Computed values

PBEsol predicts that the band of the Si-O stretch of O bonded to Hf and Si (mixed with the Hf-O stretch of O bonded to Hf and Si; one mode per cell) at the reacting site before the step O-HfCl3* + H → O-HfCl2* + HCl (earlier: HfCl4 binds at O-H and loses Cl as HCl) on OH-terminated α-cristobalite SiO$_{2}$(101) with 4.9 single Si-OH groups per nm² (A$_{cell}$ = 1.6 nm²) (remark: such values missed their lab check in r2SCAN+rVV10) has a harmonic vibrational frequency of 1008 cm^-1.